Calculated properties

crystal, space group, system, theory, remark, E_form [eV]
In1 Mg1 Ni1 Rh1, F-43m, "neutral V_Mg defect, supercell size: 32 atoms, reference: pure elements", DFT-r2SCAN, doubtful, 2.32